MoSSe [Cm, no. 8], (100) in-plane biaxial strain of +2.25% | GW (G0W0 from r2SCAN) | calculated minimum vertical band gap 1.635 eV
niobium cadmium chloride (Nb₂CdCl₆) [C2/m, no. 12] | M11-L | calculated electronic band gap 0.00 eV
barium gallium niobium oxide (Ba₂GaNbO₆) [Fm3̄m, no. 225], (111) in-plane biaxial strain of -1.5% | r²SCAN | lowest Γ-point phonon frequency excluding acoustic modes (imaginary reported as negative) 130.0 cm-1 | ε∞ (isotropic average) 4.706 | zero-frequency electronic refractive index (directional average) 2.169 | Δn (ne − no) 0.012
SnGe₅Se₅Te [P3m1, no. 156], under 1.5 GPa pressure | B3LYP (remark: doubtful: it relaxed to a cell whose proportions differ from the given one's by over 8%) | calculated minimum vertical band gap 1.620 eV
Sr6Te2S3Se [C2] | r²SCAN | mass per unit volume 4.207 g/cc | nearest-neighbor distance averaged over all atoms 3.054 Å | lattice parameter a 7.742 Å | lattice parameter b 13.41 Å | unit-cell edge length c 7.697 Å | angle β between the conventional lattice vectors a and c 109.1 deg
ordered Cs₁.₅Rb₀.₅PdTe₂ [C2, no. 5], under 1 GPa pressure | GGA-PBEsol | average volume per atom 34.9 Å3/atom
Zr-Mo-Au compound Zr₂MoAu [Fm3̄m, no. 225] | MACE-MPA-0 (machine-learned potential) | formation energy from the elements -0.24 eV per atom
calcium copper arsenide (CaCu₄As₂) [R3̄m, no. 166], applied [0001]–[11̄00] shear of +2.25% | LDA | electronic density of states near the Fermi level (within about 0.2 eV) 0.210 states/eV per atom | strain energy 0.668 meV/atom | shear stress τ 0.609 GPa
ordered Hf₀.₅Ti₀.₅Au [P4mm, no. 99] | r²SCAN | lattice parameter a 3.415 Å | unit-cell edge length c 6.198 Å | mass per unit volume 14.25 g/cc | nearest-neighbor distance averaged over all atoms 2.788 Å | min. Au–1NN distance 2.747 Å | longest Au bond length in the first coordination shell 3.415 Å
Ti2Co [I4/mmm], at 4 GPa | OFR2 | magnetic moment per atom 0.13 μB/atom
Na₂RbSbO₄ [I4̄2m, no. 121], (001) in-plane biaxial strain of +3% | r²SCAN | perpendicular strain ε⊥ along the (001) normal -2.841 %
AgAuSn8 [C222], +1% biaxial strain in the (100) plane | GGA-PBEsol (remark: doubtful) | strain energy 1.375 meV/atom
SrMoF6 [C2/m], -0.75% biaxial strain in the (100) plane | HSE03 | largest atomic spin magnetic moment 1.262 μ_B
bismuth gold telluride (BiAuTe₂) [R3̄m, no. 166] | GW (G0W0 from HSE06) | calculated electronic band gap 1.13 eV
ordered Si₀.₅Ge₀.₂₅Sn₀.₂₅ [P3m1, no. 156] | LDA+SOC | electronic density of states near the Fermi level (within about 0.2 eV) 0.137 states/eV per atom
Ta-Cu compound Ta₃Cu₂ [I4/mmm, no. 139], under 4 GPa pressure | HSEsol | average volume per atom 15.0 Å3/atom